Computed values

With DFT (PBEsol), we obtain for FeB-type lanthanum monosilicide an electron-phonon resistivity at 300 K of 59.8 μΩ cm. Experiment gives LaSi (Pnma) a resistivity of 340 μΩ cm (293 K).

With r2SCAN meta-GGA, we obtain for CaAuSi (space group P4/nmm, No. 129) an electron-phonon resistivity at 300 K of 57.9 μΩ cm.

Calculations on SrAl2SnSi (space group I4mm) with DFT (PBEsol) yield an electron-phonon resistivity at 300 K of 34.2 μΩ cm.

Calculations on SrLuZn2Si2 (space group P-3m1) with DFT (PBEsol) yield an electron-phonon resistivity at 300 K of 42.4 μΩ cm.